Calculated properties

harmonic transition-state theory on optB88-vdW//rev-vdW-DF2 gives the reaction Ir(MeCp)(chd)* → Ir(chd)* + (MeCp)* on Ir(211) precovered with 7.7 NH per nm² (1.82 nm² cell, chd: 1,3-cyclohexadiene) (remark: the same calculation in rev-vdW-DF2 missed its lab check on clean surfaces' barriers; an adsorbate's ring lies on the surface, and has nearly left its metal; the barrier may be far too high, as the path may not begin at the reactant's lowest pose; may be too fast, as any rise to the separated fragments isn't counted) a decadic logarithm of the forward rate coefficient in s⁻¹ at 200 °C of 4.6, a decadic logarithm of the forward rate coefficient in s⁻¹ at 300 °C of 6.0 and a decadic logarithm of the forward rate coefficient in s⁻¹ at 400 °C of 7.0.